Cr1 Hf1 Ta1 (Imma)
functional: r2SCAN
logarithmic volume derivative of the magnetic moment: 3.47
bulk modulus of elasticity: 125 GPa

Mn2Pd8As (P4/mmm)
functional: r2SCAN
logarithmic volume derivative of the magnetic moment: 0.23
bulk modulus of elasticity: 159 GPa

Hf1 Nb1 Ti2 (P4/mmm)
functional: r2SCAN
logarithmic volume derivative of the magnetic moment: 1.40
bulk modulus of elasticity: 115 GPa

Al2 Mn1 Sc6 (P-62m)
functional: r2SCAN
logarithmic volume derivative of the magnetic moment: 1.71
bulk modulus of elasticity: 65.4 GPa

Co2 In5 Sc2 Zr2 (P2/m)
functional: r2SCAN
logarithmic volume derivative of the magnetic moment: 1.86
bulk modulus of elasticity: 85.7 GPa

Cr1 Rh6 Zn5 (Cmmm)
functional: r2SCAN
logarithmic volume derivative of the magnetic moment: 1.55
bulk modulus of elasticity: 197 GPa

Eu1 Sn2 Zn2 (P4/nmm)
functional: r2SCAN
logarithmic volume derivative of the magnetic moment: 0.01
bulk modulus of elasticity: 55.5 GPa

Cu1 Mn1 S1 Te1 (R3m)
functional: r2SCAN
logarithmic volume derivative of the magnetic moment: 0.26
bulk modulus of elasticity: 58.6 GPa

Bi1 La5 Sn2 (I4/mcm)
functional: r2SCAN
logarithmic volume derivative of the magnetic moment: 0.82
bulk modulus of elasticity: 42.7 GPa

Cr3 Mn1 Te8 (R-3m)
functional: r2SCAN+rVV10
logarithmic volume derivative of the magnetic moment: 0.46
bulk modulus of elasticity: 33.3 GPa